Calculated properties

1. Co8MoNb2Ta (R3m), +2% biaxial strain in the (0001) plane, other dimensions held: DFT (PBEsol) mean density of states in a window of roughly ±0.4 eV centred on E_F 1.541 states/eV per atom, spin polarization near the Fermi level -6.10 %, largest atomic spin magnetic moment 0.467 Bohr magnetons, strain energy 17.17 meV/atom, avg. in-plane stress (+ = tension) 11.38 GPa
2. Al2C4Ta5Ti (P3m1), -0.8% uniaxial strain along [11-20]: DFT-LDA mean density of states in a window of roughly ±0.4 eV centred on E_F 0.277 states/eV per atom, strain energy 1.062 meV/atom, σ_uniaxial (tensile > 0) -3.264 GPa
3. Nb4AsP3 (C2): r2SCAN meta-GGA mean density of states in a window of roughly ±0.4 eV centred on E_F 0.227 states/eV per atom
4. S7Sn6Zn (I-4m2): DFT-LDA mean density of states in a window of roughly ±0.4 eV centred on E_F 0.306 states/eV per atom
5. NbMoS4 (P-3m1): DFT (PBE) (remark: doubtful) mean density of states in a window of roughly ±0.4 eV centred on E_F 0.349 states/eV per atom
6. pyrite-type O2Ru, at 6 GPa: DFT (PBEsol) mean density of states in a window of roughly ±0.4 eV centred on E_F 0.512 states/eV per atom
7. S3Se2Sn4Te3 (Pm), -3.6% uniaxial strain along [010]: optB86b-vdW mean density of states in a window of roughly ±0.4 eV centred on E_F 0.330 states/eV per atom
8. TaMo3Se5Te3 (Pm): PBE+D3(BJ) (remark: doubtful: the average over energy may be far from the value at the Fermi level itself, and can even change the other way) mean density of states in a window of roughly ±0.4 eV centred on E_F 0.313 states/eV per atom
9. Al (R-3m): DFT-LDA mean density of states in a window of roughly ±0.4 eV centred on E_F 0.240 states/eV per atom
10. RuWO5 (P4/mmm): vdW-DF-C09 mean density of states in a window of roughly ±0.4 eV centred on E_F 0.507 states/eV per atom, spin polarization near the Fermi level 14.46 %, largest atomic spin magnetic moment 0.759 Bohr magnetons
11. MnFe2Co2Ni7 (Amm2), -2.4% biaxial strain in the (001) plane: DFT (PBEsol) mean density of states in a window of roughly ±0.4 eV centred on E_F 0.931 states/eV per atom, spin polarization near the Fermi level -21.74 %, largest atomic spin magnetic moment 2.907 Bohr magnetons, strain energy 19.01 meV/atom, avg. in-plane stress (+ = tension) -12.19 GPa
12. CrO9W2 (P-3m1), on the lattice of W2MoO9: DFT (PBE) mean density of states in a window of roughly ±0.4 eV centred on E_F 0.447 states/eV per atom